DFT results

DFT (PBEsol) run on diffusion of ruthenium along the Σ3 (111)[1-10] symmetrical tilt grain boundary in body-centered cubic molybdenum (remark: the same calculation in r2SCAN missed its lab check) finished: ruthenium interstitial or interstitialcy migration barrier in the [1-10] direction = 1.45 eV, ruthenium interstitial or interstitialcy migration barrier in the [11-2] direction = 1.45 eV